Calculated properties

## baddeleyite (zirconium(IV) oxide), Zr self-interstitial, charge -1, spin 1/2, about C1 symmetry, nucleus: Zr with 7 O at 2.10 to 2.36 Å and 1 Zr at 2.63 Å, 5.11 Å from the atom with the most spin
HSE06 results
remark: hardly checked against measurements for such a metal; much of the isotropic part may be the PAW potential's error; the isotropic part is numerically unsure by about 3 MHz; the orbital term is left out, and may be large; the isotropic part lacks core polarization
zirconium-91 principal hyperfine coupling (smallest in magnitude): 13.6 MHz
zirconium-91 principal hyperfine coupling (intermediate in magnitude): 29.0 MHz
zirconium-91 principal hyperfine coupling (largest in magnitude): 36.4 MHz